1. ZnAu2F8 [P21/c], interstitial F: r²SCAN with HSE06 band edges transition level ε(0/-) measured from the VBM 2.10 eV, transition level ε(0/-) measured down from the CBM 1.82 eV
2. indium gallium zinc oxide [R3m, rhombohedral], Rh$_{Zn}$: HSE06 (remark: further charges may be stable) transition level ε(3+/2+) measured from the VBM 0.56 eV, transition level ε(3+/2+) measured down from the CBM 2.47 eV, transition level ε(2+/+) measured from the VBM 1.13 eV, transition level ε(2+/+) measured down from the CBM 1.90 eV, transition level ε(+/0) measured from the VBM 2.83 eV, transition level ε(+/0) measured down from the CBM 0.20 eV
3. bismuth tetratitanate [C2/c, monoclinic], V$_{O}$, site 8f at 0.18 0.26 0.72: DD-RSH-CAM (remark: further charges may be stable) transition level ε(2+/0) measured from the VBM 3.16 eV, transition level ε(2+/0) measured down from the CBM 1.30 eV
4. MgHg$_3$Te$_4$ [P$\bar{4}$3m, cubic], La$_{Hg}$: DD-RSH-CAM transition level ε(+/0) measured from the VBM 1.01 eV, transition level ε(+/0) measured down from the CBM 0.00 eV
5. cotunnite hafnium dioxide, N$_{O}$, site 4c at 0.48 0.25 0.84: r²SCAN with HSE06 band edges (remark: further charges may be stable) transition level ε(0/-) measured from the VBM 1.84 eV, transition level ε(0/-) measured down from the CBM 3.14 eV
6. 1T-SnSe2 [P-3m1], interstitial Sn: r²SCAN+rVV10 with HSE06 band edges (remark: further charges may be stable) transition level ε(4+/2+) measured from the VBM 0.52 eV, transition level ε(4+/2+) measured down from the CBM 0.78 eV, transition level ε(2+/+) measured from the VBM 1.22 eV, transition level ε(2+/+) measured down from the CBM 0.08 eV, transition level ε(+/0) measured from the VBM 1.28 eV, transition level ε(+/0) measured down from the CBM 0.02 eV
7. wurtzite aluminum antimonide, Sb$_{Al}$: r²SCAN+rVV10 with HSE06 band edges (remark: further charges may be stable) transition level ε(2+/+) measured from the VBM 0.30 eV, transition level ε(2+/+) measured down from the CBM 1.34 eV, transition level ε(+/0) measured from the VBM 0.72 eV, transition level ε(+/0) measured down from the CBM 0.92 eV, transition level ε(0/2-) measured from the VBM 1.49 eV, transition level ε(0/2-) measured down from the CBM 0.15 eV
8. 2H-copper scandium oxide [P6$_3$/mmc, hexagonal], Sc$_{Cu}$: r²SCAN with HSE06 band edges (remark: further charges may be stable) transition level ε(2+/+) measured from the VBM 2.03 eV, transition level ε(2+/+) measured down from the CBM 1.63 eV, transition level ε(+/0) measured from the VBM 2.49 eV, transition level ε(+/0) measured down from the CBM 1.18 eV, transition level ε(0/-) measured from the VBM 2.74 eV, transition level ε(0/-) measured down from the CBM 0.93 eV
9. scheelite-type strontium chromate, As$_{Cr}$: r²SCAN with HSE06 band edges transition level ε(0/-) measured from the VBM 1.66 eV, transition level ε(0/-) measured down from the CBM 2.19 eV
10. scheelite calcium tungsten oxide, H$_{i}$: DD-RSH-CAM transition level ε(+/0) measured from the VBM 4.90 eV, transition level ε(+/0) measured down from the CBM 2.43 eV, transition level ε(0/-) measured from the VBM 5.92 eV, transition level ε(0/-) measured down from the CBM 1.41 eV
11. diamond cubic silicon [Fd$\bar{3}$m, cubic], Co$_{i}$: r2SCAN transition level ε(+/0) measured from the VBM 0.53 eV; vs measured: Si (Fd-3m): defect level above the valence band = 0.31 eV (for Co, donor, assigned to interstitial Co, site assignment unconfirmed)
12. Ag$_2$GeS$_3$ [Cmc2$_1$, orthorhombic], F$_{S}$, site 8b at 0.16 0.2 0.39: HSE06 transition level ε(+/-) measured from the VBM 1.34 eV, transition level ε(+/-) measured down from the CBM 0.29 eV
13. Zn$_2$TeSe [R3m, rhombohedral], N$_{Se}$: r²SCAN+rVV10 with HSE06 band edges transition level ε(0/-) measured from the VBM 0.06 eV, transition level ε(0/-) measured down from the CBM 1.48 eV
14. Bi$_3$(TeO$_6$)(BO$_3$) [P6$_3$, hexagonal], Be$_{B}$: r²SCAN with HSE06 band edges (remark: further charges may be stable) transition level ε(+/-) measured from the VBM 0.65 eV, transition level ε(+/-) measured down from the CBM 3.38 eV
15. thallium bismuth sulfide [R$\bar{3}$m, rhombohedral], V$_{Bi}$: r²SCAN+rVV10 with HSE06 band edges (remark: further charges may be stable) transition level ε(+/3-) measured from the VBM 0.09 eV, transition level ε(+/3-) measured down from the CBM 0.75 eV
16. Sr$_5$Ti$_2$N$_6$ [C2/c, monoclinic], Co$_{Ti}$: r²SCAN with HSE06 band edges (remark: further charges may be stable) transition level ε(-/2-) measured from the VBM 2.21 eV, transition level ε(-/2-) measured down from the CBM 0.38 eV